ZrTi2S2Se4 in C2/m
functional: r²SCAN+rVV10
minimum optical phonon frequency ω_min at the Γ point (imaginary modes negative): 65.58 1/cm

GaSb, sheared by +1.2% between the [001] and [110] axes
functional: PBEsol
minimum optical phonon frequency ω_min at the Γ point (imaginary modes negative): 218.2 1/cm

SnSi3 in P3m1, -3% uniaxial strain along [0001]
functional: r2SCAN
minimum optical phonon frequency ω_min at the Γ point (imaginary modes negative): 61.43 1/cm
κl,avg (300 K): 55.62 W m⁻¹ K⁻¹
κL perpendicular to c at 300 K: 66.30 W m⁻¹ K⁻¹
c-axis lattice thermal conductivity at 300 K: 34.27 W m⁻¹ K⁻¹
average lattice thermal conductivity of the isotopically pure crystal at 300 K: 63.73 W m⁻¹ K⁻¹

MgF2 in Pbcn
functional: PBEsol
minimum optical phonon frequency ω_min at the Γ point (imaginary modes negative): 140.6 1/cm
κl,avg (300 K): 12.77 W m⁻¹ K⁻¹
average lattice thermal conductivity of the isotopically pure crystal at 300 K: 12.90 W m⁻¹ K⁻¹
measured: MgF2 (P42/mnm): thermal conductivity 14.7 W/(m K) (polycrystal, hot-pressed)